First-principles data

PBE run on Ga2Sn2S5 (Pna2_1) finished: heat of formation = -0.6 eV/atom
vdW-DF3-opt2 run on spinel iron thiochromite (Fd-3m) finished: heat of formation = -0.7 eV/atom; vs experiment: formation enthalpy -566.8 kJ/mol, or -0.8392 eV/atom (daubreelite, 298.15 K)
PBEsol run on AgBiP2Se6 (R-3) finished: heat of formation = -0.2 eV/atom
RPBE run on tetragonal BiOBr (P4/nmm) (remark: it relaxed far from the starting structure) finished: heat of formation = -1.0 eV/atom; vs experiment: formation enthalpy -297 kJ/mol
PBE run on europous oxide (Fm-3m) finished: heat of formation = -2.8 eV/atom; vs experiment: formation enthalpy -589.9 kJ/mol, or -3.057 eV/atom (cubic, 298 K)
HSEsol run on tetragonal sodium tetrathioantimonate (P-42_1c) finished: heat of formation = -0.9 eV/atom
revPBE run on K3Cu3Th2S7 (Cmcm) finished: heat of formation = -1.3 eV/atom
PBE run on orthopyroxene-type manganese metagermanate finished: heat of formation = -1.5 eV/atom
PBE run on powellite (calcium molybdenum oxide) finished: heat of formation = -2.5 eV/atom; vs experiment: formation enthalpy -1541.4 kJ/mol (single crystal, 298 K)
vdW-DF2 run on indium trifluoride (R-3c) finished: heat of formation = -2.7 eV/atom; vs experiment: formation enthalpy -1189.9 kJ/mol, or -3.0831 eV/atom (298 K)
r2SCAN run on Hg3AsS4Cl (P6_3mc) finished: heat of formation = -0.3 eV/atom
r2SCAN-L run on niobium(V) bromide (P-1) finished: heat of formation = -1.0 eV/atom; vs experiment: NbBr5 (phase not stated): formation enthalpy -133.9 kcal/mol